{"formula": "MnYCsS₃", "sg": "Cmcm, #63", "xc": "r2SCAN+rVV10 shifted to the HSE06 gap", "index of refraction along a at a wavelength of 589 nm": 2.30, "refractive index n_b at 589 nm": 2.12, "refractive index along the c axis at 589 nm": 2.33}
{"formula": "PS₂F", "sg": "Pnna, #52", "xc": "r2SCAN+rVV10", "dE_g/dP [meV/GPa]": -116, "calculated derivative of the band gap with respect to ln V [eV]": 1.39, "calculated direct-gap volume deformation potential a_V [eV]": 1.43, "inverse volume compressibility [GPa]": 12.0}